DFT results

formula & space group & case & theory & remark & result & observed \\
\hline
Sc2O & I41/amd & - & PBEsol & - & density of states within about 0.2 eV of the Fermi level 0.757 states/eV per atom & - \\
Hf4N4Ta & I4/m & (001) facet, 4.5 Å thick layer & r2SCAN+SOC & - & work function 2.9 eV & - \\
ordered HfS0.5Se1.25Te0.25 & Pm & - & HSE06+D3(BJ) & - & calculated widest gap near the Fermi level 0.235 eV; calculated gap between filled and empty levels 0.235 eV & - \\
BaO8V3 & R-3 & substitutional nitrogen on the oxygen site (N_O) (3-fold site), site fraction 1/24 & AM05 & doubtful: it includes the strain energy of another functional's geometry & substitution energy 3.0 eV & - \\
Ni2SnY5 & Fmmm & neutral tin-on-nickel antisite defect (SnNi), calculated in a cell of 32 atoms & HISS & - & density of states within about 0.4 eV of the Fermi level 0.717 states/eV per atom & - \\
NiRh4 & I4/mmm & neutral rhodium vacancy (VRh) (next to 4 Ni and 8 Rh), 25-atom supercell, Rh-rich conditions & PET-OMat-S (machine-learned potential) & - & formation energy 1.7 eV & - \\
PbTe & - & (11-20) film, about 11 Å thick & HISS & - & calculated band gap 0.2 eV & - \\
NbW2Mo8 & C2/m & (100) surface, 16.8 Å film & r2SCAN & - & surface energy 3.7 J/m2 & - \\
Mg3WO6 & P21/c & Ta substituting for W, 1 in 4 & TASK & - & net spin moment of the cell 0.998 μB; largest spin moment on one atom 0.191 μB & - \\
ZrO2 & C2/m & - & SevenNet-0+D3(BJ) (machine-learned potential) & - & formation energy -3.3 eV/atom & ZrO2 (baddeleyite, P21/c): formation enthalpy = -258.2 kcal/mol \\
In6P2As3Sb & Pmm2 & S substituting for As (site 1 of 2), 1 in 6 & r2SCAN & - & lattice constant a 4.326 Å; lattice constant b 13.05 Å; lattice constant c 6.106 Å; mean distance from the doped site to its 4 nearest neighbours 2.673 Å; change in volume per atom 0.435 % & - \\
Ba2HfO4 & I4/mmm & - & r2SCAN & - & volume 17 Å³/atom & - \\
hcp gold & P63/mmc & (11-20) facet, 5.7 Å thick layer & HSE03 & doubtful & density of states within about 0.2 eV of the Fermi level 0.419 states/eV per atom & - \\
Y6PSe3S2 & C2/m & - & PET-OMat-S (machine-learned potential) & - & formation energy -1.9 eV/atom & - \\
RhPdZnGa & F-43m & (110) surface, 17.0 Å film & PBEsol & - & work function 4.9 eV & - \\
Co2PtNi & I4/mmm & - & PBEsol & - & density of states within about 0.4 eV of the Fermi level 1.162 states/eV per atom; spin polarisation near the Fermi level -62.37 %; largest spin moment on one atom 1.783 μB & - \\